O₂W, slab cut parallel to the (100) plane, around 10 Å in thickness / PBEsol / density of states within about 0.2 eV of the Fermi level: 0.377 states/eV per atom